C₈H₁₈Br₄Si₂ [P1̄] / r2SCAN+rVV10 / first-neighbor distance r(C–H): 1.09 angstrom / NN C–C separation: 1.53 angstrom / first-neighbor distance r(Si–C): 1.89 angstrom / first-neighbor distance r(Si–Br): 2.23 angstrom
V₄CrAl [C2/m] / r2SCAN / abs(CQ) for Al: 1.07 MHz / position of the highest-frequency peak in the aluminum NQR spectrum: 0.300 MHz
FeNiP [I4̄m2] / r2SCAN / 3d-projected electron count per Fe site in the occupied bands: 6.8 / occupied Fe 3d band center relative to the Fermi level: -2.58 eV / 3d-projected electron count per Ni site in the occupied bands: 8.8 / occupied Ni 3d band center relative to the Fermi level: -2.36 eV / 3p-projected electron count per P site in the occupied bands: 3.9 / occupied P 3p band center relative to the Fermi level: -5.48 eV
ZnAl₄As₄Se [R3m] / GW (G0W0 from r2SCAN) / calculated smallest direct gap: 2.71 eV / quasiparticle renormalization factor Z at the VBM: 0.78 / quasiparticle residue at the bottom of the conduction band: 0.80 / calculated energy gap including spin-orbit interaction: 2.37 eV / calculated lowest direct energy gap with spin–orbit effects: 2.61 eV